Computed values

We ran DFT (r2SCAN) on vacancy-mediated migration of tungsten in Mo1 N1 (No. 62) (on the Mo site, paired with a V_Mo, axes b < c < a) (remark: not checked against measurements; the perfect host can distort, which makes this less sure; activation energies built on it missed their lab check) and found that its migration energy along [100] is 2.68 eV, its upper bound on the migration barrier for three-dimensional diffusion is 3.01 eV and its maximum saddle-point energy of the dopant-moving jumps, with the lowest dopant–vacancy pair as zero is 2.57 eV.
When Zn(Me-amd) adsorbed on Ru(0001) (Me-amd: N,N'-dimethylacetamidinate) is calculated with optB88-vdW//rev-vdW-DF2 (remark: the same calculation in rev-vdW-DF2 missed its lab check; some starts fell apart, so it may be short-lived), the formation energy referenced to solid Zn and gas-phase CH4, NH3 and H2 is 2.31 eV.